DFT results

[PBEsol] Hg2CdS3 (Cm): average nearest-neighbor distance at the 4-coordinate S site = 2.542 angstrom
[PBE] ordered Mg0.375Zn0.625S (Pm): average nearest-neighbor distance at the 4-coordinate S site = 2.402 angstrom
[PBE] ordered Cd0.75Hg0.25S (Pm): average nearest-neighbor distance at the 4-coordinate S site = 2.577 angstrom
[r2SCAN] ZnCd2MgS4 (Cm): average nearest-neighbor distance at the 4-coordinate S site = 2.472 angstrom
[PBEsol] ZnCdMg2S4 (Pm): average nearest-neighbor distance at the 4-coordinate S site = 2.436 angstrom
[PBE] Cu2CoSnS4 (copper cobalt tin sulphide) (C2): average nearest-neighbor distance at the 4-coordinate S site = 2.343 angstrom
[PBE] ordered Hf0.4Zr0.6S2 (C2/m): average nearest-neighbor distance at the 4-coordinate S site = 2.710 angstrom
[PBEsol] ordered Cd0.25Zn0.75S (Pm): average nearest-neighbor distance at the 4-coordinate S site = 2.376 angstrom
[PBEsol] monoclinic Cu2GeS3 (Cc): average nearest-neighbor distance at the 4-coordinate S site = 2.275 angstrom
[PBE] ordered Cd0.75Zn0.25S (Cm): average nearest-neighbor distance at the 4-coordinate S site = 2.513 angstrom